Simulation summary

ordered Hf0.5Zr0.5O2 (space group P-1), point defect Y(Zr), an ordered alloy; HSE06 (remark: the host's gap may be too narrow; not checked against measurements); (+1/−1) transition level above the valence band: 0.87 eV; (+1/−1) transition level below the conduction band: 4.58 eV